Calculated properties

Compound; Symmetry; Case; Theory; Electronic DOS in a window of about ±0.2 eV centered on the Fermi energy [states/eV per atom]
Cd3BN3; P4/mmm; -1% uniaxial strain along [100]; rev-vdW-DF2; 0.081
Ti₃Nb₃C₄; P3̄m1; under an applied pressure of 2.5 GPa; DFT-r2SCAN; 0.423